Simulation summary

A (001) slab of CaBi2O5 in Pbca was studied in r2SCAN+rVV10, where its E_surf equals 0.88 J m⁻².
A (010) slab of BiNiTe in Pmn21 (no spin) was studied in DFT (PBEsol), where its E_surf equals 0.43 J m⁻².
A (130) slab of BaMg5Ga3 in Cmcm was studied in DFT (r2SCAN), where its E_surf equals 0.74 J m⁻².
Within DFT (r2SCAN), a (130) slab of TbNiGa4 in Cmcm (no spin) is found to have an E_surf of 1.21 J m⁻².
The (310) surface of V3Co in Pm-3n (no spin) was studied in DFT (r2SCAN), where its E_surf equals 3.29 J m⁻².
A (0001) slab of Zr3O in R-3c was studied in DFT (r2SCAN), where its E_surf equals 1.94 J m⁻².
Within DFT (r2SCAN), a (111) slab of La2Pt4Ga3 in Cmce is found to have an E_surf of 1.16 J m⁻².
Within DFT (r2SCAN), the (010) surface of Sr3TiNb4O15 in Pc (remark: may be polar) is found to have an E_surf of 1.34 J m⁻².